Computed values

[DFT (PBEsol)] Hf2TiC3 (space group P-3m1): resistivity times mean free path, ρλ (in the basal plane) = 26.41 10⁻¹⁶ Ω m², resistivity times mean free path, ρλ (along c) = 22.95 10⁻¹⁶ Ω m², Poisson's ratio (Hill average) = 0.204, longitudinal speed of sound in a polycrystal = 6.843 km/s, transverse speed of sound in a polycrystal = 4.172 km/s, elastic Debye temperature = 608.4 K